DFT results

Crystal & Space group & System & Method & Remark & Mean electron mass [m_e] & experimental value \\
\hline
CaGe2S3 & I4/mmm & - & TASK & - & 0.17 & - \\
Al1 O8 Rb1 Se2 & P$\bar{3}$m1 & under an applied pressure of 8 GPa & GLLB-SC & - & 0.58 & - \\
C4H5N3S & P-1 & - & HSE06+D3(BJ) & - & 1.82 & - \\
Pd2 Si2 Ti1 Zr1 & R3m & - & r2SCAN-L & - & 1.00 & - \\
C$_{34}$H$_{44}$ & P$\bar{1}$ & under an applied pressure of 4.5 GPa & HISS & - & 1.79 & - \\
C$_4$H$_8$CuN$_2$O$_4$ & P2$_1$/c & under an applied pressure of 4 GPa & r2SCAN+D3(BJ) & doubtful & 3.10 & - \\
tristrontium dibismuthide (Sr$_3$Bi$_2$) & R$\bar{3}$c & - & LDA & - & 0.09 & - \\
Mo1 Se6 Te2 W3 & Pmm2 & shear strain of +2.25% between the [010] and [001] directions & rev-vdW-DF2 & - & 0.66 & - \\
As1 Br6 In1 Rb2 & R$\bar{3}$ & - & SCAN & - & 0.11 & - \\
Ca1 Ge1 S2 & Fd$\bar{3}$m & - & PBEsol & - & 0.33 & - \\
C6Al2Cl10N2S4 & P-1 & - & rVV10 & doubtful & 1.82 & - \\
zinc telluride (ZnTe) & P6$_4$22 & -1% (10$\bar{1}$0) biaxial strain & PBEsol & - & 0.06 & unstrained ZnTe (F-43m): electron mass = 0.12 m_e (average weighted mass) \\